crystal	system	method	remark	result
SiH₃Cl* → SiH₃* + Cl* step on PtSi(011) with Si termination, axes b < a < c, and 5.1 F per nm² preadsorbed	1.58 nm² cell	harmonic transition-state theory on RPBE//rev-vdW-DF2	the reactant is unbound in this method, so this means little	log10 of the rate constant of the forward reaction in s⁻¹ at 200 °C -8.9; log10 of the rate constant of the forward reaction in s⁻¹ at 300 °C -5.4; log10 of the rate constant of the forward reaction in s⁻¹ at 400 °C -2.9
AlH(CH₃)₂Cl* + Cu* → Al(CH₃)₂Cl* + CuH* on θ-CuAl₂(101) with mixed Al/Cu termination	-	harmonic transition-state theory on rev-vdW-DF2	this method missed its lab check on barriers; a bond is so stretched that an adsorbate may be little more than its pieces; the saddle has no imaginary mode on a rigid slab	log10(k_f/s⁻¹) at 200 °C, per site at unit coverages 9.2; log10(k_f/s⁻¹) at 300 °C, per site at unit coverages 9.8; log10(k_f/s⁻¹) at 400 °C, per site at unit coverages 10.2
Al(CH₃)Cl* fragmentation step giving AlCl* + CH₃* on a RuAl(110) slab with an Al/Ru mixed termination	-	harmonic transition-state theory on rev-vdW-DF2	this method missed its lab check on barriers	log10 of the rate constant of the forward reaction in s⁻¹ at 200 °C 10.1; log10 of the rate constant of the forward reaction in s⁻¹ at 300 °C 10.4; log10 of the rate constant of the forward reaction in s⁻¹ at 400 °C 10.6; log10 of the reverse rate coefficient in s⁻¹ per surface site at 300 °C, for unit coverages of the reacting species 10.1
the reaction CH3OH* → CH2OH* + H* on Ru(10-15) precovered with 5.9 C2H5 per nm²	1.35 nm² cell	harmonic transition-state theory on optB88-vdW//rev-vdW-DF2	the same calculation in rev-vdW-DF2 missed its lab check on clean surfaces' barriers; the layer has a lower arrangement that the search missed; the barrier may be too high, as the path starts above the reactants' lowest state; the layer rearranges into a higher form than its reference, and a lower one may exist; the search may have missed a lower arrangement of the layer	log10 of the rate constant of the forward reaction in s⁻¹ at 200 °C 0.7; log10 of the rate constant of the forward reaction in s⁻¹ at 300 °C 2.7; log10 of the rate constant of the forward reaction in s⁻¹ at 400 °C 4.1; log10 of the unblocked reaction probability per gas-surface encounter at 300 °C (no blocking by the layer) -10.1